formula	space group	theory	formation energy per atom [eV/atom]
BaCu2SnS4	P3121	r²SCAN	-1.0
Ga2CuAsTe2	I-4m2	r²SCAN	-0.4